Computed values

Formula	Symmetry	System	Theory	Formation energy per atom [eV per atom]
MnInAl2	P42/mnm	-	r2SCAN	0.00
YScHfSe5	P21/c	-	r2SCAN+rVV10	-1.79
Sr4ON2	Fd-3m	-	r2SCAN	-1.28
CaZnUO5	Pm	-	r2SCAN	-2.96
Ga2SiS5	P21/c	-	r2SCAN+rVV10	-0.77
RhTiS3	P-1	no spin	r2SCAN+rVV10	-1.11
Hf10Rh4Zn	I4/mmm	-	r2SCAN	-0.56
InAlO	P1	-	r2SCAN	-1.78
Pb2TiO6	Pbcn	-	r2SCAN+rVV10	-1.79
LaNb2Sn2	Cmcm	no spin	r2SCAN	-0.43
SrCoMoN3	P21/c	-	r2SCAN+rVV10	-0.65
SrBiCoSbO6	Pc	-	r2SCAN+U	-1.91